{"formula": "LuMoO4Cl", "sg": "P-1", "xc": "r2SCAN", "calculated band gap [eV]": 3.22}
{"formula": "InAs", "sg": "P42/mnm", "case": "(001) surface, 4.3 Å film", "xc": "HSEsol", "calculated band gap [eV]": 2.27, "measured": "bulk InAs (sphalerite, F-43m): band gap 0.36 eV (at Γ)"}